{"compound": "unsupported (101) nanosheet comprising 16 cationic layers of orthorhombic Pca21-Hf0.5Zr0.5O2", "system": "polar c axis, layer-by-layer Hf/Zr ordering, no adsorbates", "method": "r2SCAN on r2SCAN+rVV10 geometries", "remark": "not checked against measurements", "energy of the crystal that it was cut from relative to the bulk monoclinic (P21/c) phase [meV per cation]": 54.6}